Simulation summary

hybrid DFT (HSE06) predicts that Sr$_4$CoSbO$_8$ (Cmmm) has a computed least direct gap of 3.19 eV and a computed band gap with spin-orbit coupling of 3.10 eV.
hybrid DFT (HSE06) gives Tl$_2$CuF$_8$ (C2/m) a computed least direct gap of 2.67 eV and a computed band gap with spin-orbit coupling of 2.24 eV.
hybrid DFT (HSE06) predicts that Rb$_2$Y$_2$PaTe$_6$ (C2/m) has a computed least direct gap of 2.22 eV.
hybrid DFT (HSE06) gives Sr2CoGe2O7 (P-421m) a computed least direct gap of 3.52 eV.
r2SCAN+rVV10 gives CdC$_2$O$_4$·3H$_2$O (P-1) a computed least direct gap of 4.07 eV.
DFT (r2SCAN) gives SrRhF$_6$ (P-1) a computed least direct gap of 0.51 eV.
DFT (r2SCAN) gives double perovskite Cs$_2$KInF$_6$ a computed least direct gap of 6.69 eV.
DFT (r2SCAN) predicts that Cs4RhO5 (I4) has a computed least direct gap of 1.20 eV.
r2SCAN+rVV10 predicts that C$_{13}$H$_9$CdN$_5$S$_5$ (P-1) has a computed least direct gap of 2.45 eV.
hybrid DFT (HSE06) gives Li$_6$MnBr$_8$ (Fm-3m) a computed least direct gap of 5.00 eV.
hybrid DFT (HSE06) gives CsUVBr$_6$ (P312) a computed least direct gap of 3.06 eV.
r2SCAN+rVV10 gives C$_{22}$H$_{32}$N$_2$O$_{11}$ (P1) a computed least direct gap of 4.73 eV.
DFT (r2SCAN) predicts that Li$_2$AcNpF$_8$ (I-4) has a computed least direct gap of 2.10 eV and a computed band gap with spin-orbit coupling of 1.93 eV.
hybrid DFT (HSE06) gives Au$_2$Am(SO$_4$)$_4$ (C2/m) a computed least direct gap of 1.98 eV.
hybrid DFT (HSE06) gives Cu$_2$Fe$_3$PdO$_8$ (R-3m) a computed least direct gap of 0.69 eV.
hybrid DFT (HSE06) gives Tl$_3$Y$_2$PuSe$_6$ (C2/m) a computed least direct gap of 2.16 eV.
hybrid DFT (HSE06) gives Hg(AsF$_6$)F (P2$_1$/c) a computed least direct gap of 4.65 eV, a computed band gap with spin-orbit coupling of 4.42 eV and a computed least direct gap with spin-orbit coupling of 4.49 eV.
hybrid DFT (HSE06) gives C$_2$H$_7$N$_4$NaO$_2$ (Pnma) a computed least direct gap of 6.36 eV and a computed band gap with spin-orbit coupling of 6.36 eV.
hybrid DFT (HSE06) predicts that Ba(O2)F3 (P-1) has a computed least direct gap of 2.68 eV.
hybrid DFT (HSE06) predicts that K$_3$GaSb$_2$ (Ibam) has a computed least direct gap of 1.34 eV, a computed band gap with spin-orbit coupling of 1.14 eV and a computed least direct gap with spin-orbit coupling of 1.20 eV.
hybrid DFT (HSE06) predicts that K2CuCl4·2H2O (P42/mnm) has a computed least direct gap of 3.72 eV.
hybrid DFT (HSE06) predicts that Ba$_5$Gd$_8$Zn$_4$O$_{21}$ (I4/m) has a computed least direct gap of 4.77 eV.
GW (G0W0@r2SCAN) gives HgZnS$_2$ (P-4m2) a computed least direct gap of 1.63 eV, a quasiparticle weight at valence top of 0.76, a quasiparticle weight at conduction bottom of 0.79, a computed band gap with spin-orbit coupling of 1.61 eV and a computed least direct gap with spin-orbit coupling of 1.61 eV.
hybrid DFT (HSE06) gives LiNb$_8$O$_{14}$ (Pbam) a computed least direct gap of 0.24 eV.